Calculated properties

formula, space group, system, theory, remark, result
α-AlF3(01-12) with one added AlF3 unit, -, "reaction Al(CH3)* + F* + CH4(g) → Al(CH3)2* + HF(g) at the added Al atom (originally bonded to 5 F), 1.92 nm² cell", r²SCAN+rVV10, not checked against measurements, reaction energy of the ligand's uptake 2.51 eV
fcc iridium, -, "In–vacancy pair, in the most stable geometry along its diffusion pathway", r²SCAN, the same calculation in PBEsol missed its lab check, lowest principal value of the elastic dipole (positive if it expands the crystal) -4.6 eV; middle principal value of the elastic dipole (positive if it expands the crystal) -0.4 eV; highest principal value of the elastic dipole (positive if it expands the crystal) 1.5 eV
nickel interstitial in amorphous Si3N4, -, "charge state q = 0, arithmetic mean over cells", HSE06 on r²SCAN geometries, not checked against measurements; a learned potential made the glass; charge or spin leaves the guest in some cells; the guest binds to a flaw of the glass in some cells, barrier to migrate 10 Å from its lowest site 2.48 eV
B2 YCd, Pm-3m, r2SCAN structure, r²SCAN + SOC, -, product ρλ of resistivity and mean free path (constant mean free path) 13.2 ×10⁻¹⁶ Ω m²